| formula | case | functional | remark | result |
|---|---|---|---|---|
| Hf2Si2O5N2 glass | reaction Si-N + HCl → Si-Cl + H-N of one molecule with one Si-N bond, single site selected for low ETS, d(Si–N) = 1.75 Å, attacked Si bonded to 2 O + 2 N, leaving N to 3 Si, ∠Si–N–Si = 110° and 120° from this bond | r2SCAN+rVV10 | a learned potential made the glass; the attacked bond doesn't fully break | computed HOMO–LUMO gap of the product cell at Γ 3.21 eV |
| phosphosilicate glass with one P to eight Si (modelled as Si32P4O74) | reaction Si-O + H2S → Si-SH + H-O of one molecule with one Si-O bond, at one 1.63 Å bond picked for a low transition state, with the attacked Si bonded to 4 O, and the leaving O to 2 Si at an angle of 127° to the bond | PBE0-D3(BJ) on r2SCAN+rVV10 geometries | the glass is a bond-switching model | computed HOMO–LUMO gap at Γ of the initial molecule-free cell 7.93 eV; computed cell bandgap at the Γ point with the molecule adjacent, prior to reaction 5.92 eV; computed electronic gap of the cell at k = 0 in the transition state (TS) 6.94 eV; computed HOMO–LUMO gap of the product cell at Γ 6.76 eV |
| GeSe2 glass | reaction Ge-Se + HCl → Ge-Cl + H-Se of one molecule with one Ge-Se bond, single 2.44 Å bond picked for low TS energy, attacked Ge 2-fold coordinated by Se, leaving Se 2-fold coordinated by Ge, bond angle at that Se 94° | PBE0-D3(BJ) on r2SCAN+rVV10 geometries | a learned potential made the glass | computed HOMO–LUMO gap at Γ of the initial molecule-free cell 2.39 eV; computed cell bandgap at the Γ point with the molecule adjacent, prior to reaction 2.40 eV |
| LaAlO3 glass | reaction Al-O + HF → Al-F + H-O of one molecule with one Al-O bond, for cleavage of an individual 1.76 Å Al–O bond chosen for a low-lying transition state, target Al bearing 4 O, departing O shared by 1 Al and 3 La at 84°, 123° and 131° to that bond | PBE0-D3(BJ) on r2SCAN+rVV10 geometries | a learned potential made the glass; the molecule falls apart with no barrier; the attacked bond doesn't fully break | computed HOMO–LUMO gap of the product cell at Γ 5.90 eV |
| hydrogenated a-SiCN containing 21 atom % H (Si46N32C26H28 supercell) | reaction Si-C + H2 → Si-H + H-C of one molecule with one Si-C bond, at one 1.9 Å Si–C bond selected for a low-energy product, attacked Si coordinated by 2 N and 2 C, leaving C by 3 Si at 110° and 117° to that bond | PBE0-D3(BJ) on r2SCAN+rVV10 geometries | the glass is a bond-switching model; this glass's gap and easiest reactions may be those of defects | computed HOMO–LUMO gap at Γ of the initial molecule-free cell 3.19 eV; computed cell bandgap at the Γ point with the molecule adjacent, prior to reaction 3.10 eV; computed electronic gap of the cell at k = 0 in the transition state (TS) 3.15 eV; computed HOMO–LUMO gap of the product cell at Γ 4.75 eV |